Calculated properties

tungsten monoboride (#15), S atom occupying a B lattice site, 1/14 substitution by DFT-r2SCAN => DOS within ~0.4 eV of EF 0.357 states/eV per atom
Ti₄CuAl₅ (#156), Cd atom occupying an Al lattice site (site 4 of 5), 1/20 substitution by DFT-r2SCAN => DOS within ~0.4 eV of EF 0.713 states/eV per atom
LaCu₃Ga₄ (#123), neutral Cu on the Ga site, 32-atom host supercell by DFT-PBEsol => DOS within ~0.4 eV of EF 0.449 states/eV per atom
CuGePS (R3m) by DFT-PBEsol => DOS within ~0.4 eV of EF 0.128 states/eV per atom
NbVP (#157), neutral vacant Nb site, 27-atom host supercell by DFT-HSE06 => DOS within ~0.4 eV of EF 0.539 states/eV per atom
La₃Pt₂NiIn₃ (#189) by AM05 => DOS within ~0.4 eV of EF 0.698 states/eV per atom
LaCu₄P₃ (#123), As atom occupying a P lattice site (4-fold site), 1/12 substitution by DFT-PBEsol => DOS within ~0.4 eV of EF 0.331 states/eV per atom
Fe₄Co₃Ni (#47), neutral vacant Co site (8-fold site), 32-atom host supercell by DFT-r2SCAN => DOS within ~0.4 eV of EF 0.678 states/eV per atom, near-EF spin polarization -58.97 %, total magnetization of the cell 71.76 Bohr magnetons, maximum site-projected spin moment 3.165 Bohr magnetons
TiIr2RhAl4 (R-3m), Ga substituting for Al (8-fold site), 1 in 16 by HISS (remark: not the ground state; doubtful: the cells may be in different spin or electronic states, so their differences needn't come from the stated change) => DOS within ~0.4 eV of EF 0.154 states/eV per atom, near-EF spin polarization 19.24 %, total magnetization of the cell 6.714 Bohr magnetons, maximum site-projected spin moment 1.405 Bohr magnetons
Mg19CdAu12 (P312) by BLYP (remark: doubtful) => DOS within ~0.4 eV of EF 0.326 states/eV per atom
Mo₂Ru₃Co₃ (#38), neutral vacant Mo site (site 1 of 2), 32-atom host supercell by BEEF-vdW => DOS within ~0.4 eV of EF 1.125 states/eV per atom
Hf₂IrAl₃ (#166) by rSCAN => DOS within ~0.4 eV of EF 0.586 states/eV per atom
HfPtZn (#189), vanadium atom occupying a Hf lattice site, 16.7% V-doped by optB86b-vdW => DOS within ~0.4 eV of EF 0.680 states/eV per atom, total magnetization of the cell 0.000 Bohr magnetons, maximum site-projected spin moment 0.000 Bohr magnetons
Cu₆ZnO₈ (#139), F atom occupying an O lattice site, 1/16 substitution by DFT-r2SCAN => DOS within ~0.4 eV of EF 0.460 states/eV per atom
YPd₅Ga (#123), neutral vacant Y site, 28-atom host supercell by DFT-HSE06 => DOS within ~0.4 eV of EF 0.299 states/eV per atom
Sr₂Zn₄AlGe₃ (#115), neutral vacant Zn site (site 3 of 3), 30-atom host supercell by BEEF-vdW (remark: doubtful) => DOS within ~0.4 eV of EF 0.280 states/eV per atom
MgY₂Al (#123) by DFT-PBEsol => DOS within ~0.4 eV of EF 0.733 states/eV per atom
La8SnBi4Te3 (R-3m), In substituting for Bi (site 1 of 2), 1 in 8 by DFT (LDA) => DOS within ~0.4 eV of EF 0.356 states/eV per atom
Ti₂ZnN MAX phase, Bi atom occupying a Ti lattice site, 25% Bi-doped by OFR2 => DOS within ~0.4 eV of EF 0.469 states/eV per atom
TiNb₃ (#225), neutral vacant Nb site (next to 4 Nb and 4 Ti), 32-atom host supercell by DFT (LDA) => DOS within ~0.4 eV of EF 1.546 states/eV per atom
C11b Cr₂Al (#139), vanadium atom occupying an Al lattice site, 1/9 substitution by DFT-r2SCAN => DOS within ~0.4 eV of EF 0.697 states/eV per atom
Co₄Ni₄Cu₅Ru (#6) by DFT-PBEsol => DOS within ~0.4 eV of EF 1.089 states/eV per atom, near-EF spin polarization -40.27 %, maximum site-projected spin moment 1.693 Bohr magnetons, formation energy referenced to the R3m phases of Co₂Ni₂Cu₃ and Co₂Ni₂Ru₃ 33.81 meV/atom
Mg₃Y₂Co₂ (#65), neutral vacant Y site, 35-atom host supercell by DFT-PBEsol => DOS within ~0.4 eV of EF 0.805 states/eV per atom, near-EF spin polarization -23.60 %, total magnetization of the cell 4.979 Bohr magnetons, maximum site-projected spin moment 0.885 Bohr magnetons
TaNbVWTe₈ (#8) by rVV10 => DOS within ~0.4 eV of EF 0.549 states/eV per atom, near-EF spin polarization -8.77 %, maximum site-projected spin moment 1.225 Bohr magnetons, formation energy referenced to the Imm2 phases of TaNb₂WTe₈ and TaV₂WTe₈ 3.203 meV/atom
Sc3O (R-3c), Lu substituting for Sc, 1 in 24 by DFT-HSE06 => DOS within ~0.4 eV of EF 0.743 states/eV per atom
In₄SSe₂Te₃ (#8) by HSE06+D3(BJ) => DOS within ~0.4 eV of EF 0.060 states/eV per atom
Y₅Ir₂Sb (#69), neutral vacant Sb site, 32-atom host supercell by DFT-HSE06 => DOS within ~0.4 eV of EF 0.679 states/eV per atom
Nb₂CN (#187) by PBEsol+D3(BJ)-ATM => DOS within ~0.4 eV of EF 0.382 states/eV per atom
Ti3TaAl2C2 (P3m1) by HSEsol => DOS within ~0.4 eV of EF 0.260 states/eV per atom
Hf₂ZrTaS₈ (#12), neutral Zr on the Hf site, 36-atom host supercell by rVV10 => DOS within ~0.4 eV of EF 0.322 states/eV per atom
SrScSb (P4/nmm), Hf substituting for Sc, 1 in 8 by DFT-PBEsol => DOS within ~0.4 eV of EF 1.130 states/eV per atom
BaPdAgSb₂ (#129), neutral Sb on the Ag site, 30-atom host supercell by r2SCAN+SOC => DOS within ~0.4 eV of EF 0.360 states/eV per atom